Al<sub>3</sub>Cu<sub>2</sub> [C2/m, monoclinic]
functional: DFT-PBEsol
shortest interatomic distance: 2.548 Å

Al<sub>2</sub>NiPt [P2<sub>1</sub>, monoclinic]
functional: DFT-PBEsol
shortest interatomic distance: 2.447 Å

TiHfO<sub>4</sub> [P2<sub>1</sub>, monoclinic]
functional: DFT-PBEsol
shortest interatomic distance: 1.833 Å

monoclinic NbAlO<sub>4</sub>
functional: DFT-PBE
shortest interatomic distance: 1.800 Å

Al<sub>2</sub>GaIn<sub>2</sub>P<sub>5</sub> [Cm, monoclinic]
functional: DFT-PBEsol
shortest interatomic distance: 2.346 Å

Cu<sub>2</sub>NiPt [C2/m, monoclinic]
functional: DFT-PBEsol
shortest interatomic distance: 2.497 Å

SnGeSeTe [Cm, monoclinic]
functional: DFT-PBEsol
shortest interatomic distance: 2.749 Å

NaCl-type LiH (110) surface, 5.6 Å slab
functional: DFT-PBEsol
remark: doubtful
shortest interatomic distance: 1.884 Å

NbTiGe<sub>2</sub>Si<sub>2</sub> [C2, monoclinic]
functional: DFT-PBE
shortest interatomic distance: 2.575 Å

beta-Y2Si2O7 [C2/m]
functional: DFT-PBEsol
shortest interatomic distance: 1.630 Å

Cu<sub>5</sub>Ni [C2/m, monoclinic]
functional: DFT-PBE
shortest interatomic distance: 2.535 Å

S1 Se1 Te1 Zn3 [Cm]
functional: DFT-PBE
shortest interatomic distance: 2.361 Å

Hf1 Nb1 O4 [P2₁/c]
functional: DFT-PBE
shortest interatomic distance: 2.048 Å

monoclinic wolframite NbScO<sub>4</sub>
functional: DFT-PBEsol
shortest interatomic distance: 1.880 Å

Zn<sub>2</sub>CdMgO<sub>4</sub> [Cm, monoclinic]
functional: DFT-PBEsol
shortest interatomic distance: 1.942 Å

CoIn<sub>2</sub>Na<sub>3</sub>O<sub>6</sub> [C2/m, monoclinic]
functional: DFT-r2SCAN
shortest interatomic distance: 1.980 Å

InSc<sub>3</sub>N<sub>4</sub> [C2/m, monoclinic]
functional: DFT-PBE
shortest interatomic distance: 2.221 Å

CuNi<sub>2</sub>Ru<sub>2</sub> [C2/m, monoclinic]
functional: DFT-PBEsol
shortest interatomic distance: 2.465 Å

AgS [C2/c, monoclinic]
functional: DFT-PBEsol
shortest interatomic distance: 2.412 Å

NiPtGeSi [P2<sub>1</sub>/m, monoclinic]
functional: DFT-PBE
shortest interatomic distance: 2.277 Å

Hf<sub>4</sub>CN<sub>3</sub> [C2/m, monoclinic]
functional: DFT-PBE
shortest interatomic distance: 2.260 Å

Al<sub>5</sub>Mg [C2/m, monoclinic]
functional: DFT-PBEsol
shortest interatomic distance: 2.810 Å

GeSiO<sub>4</sub> [P2<sub>1</sub>/c, monoclinic]
functional: DFT-PBE
shortest interatomic distance: 1.768 Å

baddeleyite-type TaNO
functional: DFT-PBE
shortest interatomic distance: 2.017 Å

FeNiS4 [P2/m]
functional: DFT (LDA)
shortest interatomic distance: 2.112 Å

Cu<sub>3</sub>Pt [C2/m, monoclinic]
functional: DFT-PBEsol
shortest interatomic distance: 2.527 Å

SiGeN<sub>2</sub>O [P2<sub>1</sub>, monoclinic]
functional: DFT-PBE
shortest interatomic distance: 1.651 Å

TaTiSi<sub>4</sub> [P2/c, monoclinic]
functional: DFT-PBEsol
shortest interatomic distance: 2.490 Å

M'-type TaLuO<sub>4</sub>
functional: DFT-PBEsol
shortest interatomic distance: 1.876 Å

Sn7S2Se5 [C2/m]
functional: DFT-PBEsol
shortest interatomic distance: 2.882 Å

Zr<sub>5</sub>C<sub>2</sub>N<sub>3</sub> [C2/m, monoclinic]
functional: DFT-PBEsol
shortest interatomic distance: 2.282 Å

VMnSi4 [C2/m]
functional: DFT-PBEsol
shortest interatomic distance: 2.463 Å